First-principles data

1. intermetallic RhAl (space group Pm$\bar{3}$m), vacancy-mediated Ag diffusion, Rh-site substitutional–vacancy pair, vacancy also on the Rh site: PBEsol on r²SCAN geometries (remark: not checked against measurements; an upper bound; activation energies built on it missed their lab check) migration energy for three-dimensional diffusion 3.45 eV, highest saddle-point energy for solute jumps, relative to the most stable solute–vacancy pair 2.30 eV
2. diffusion of the interstitial B in bulk CsCl-type NiAl: PBEsol (remark: not checked against measurements) migration barrier E$_{m}$ 0.15 eV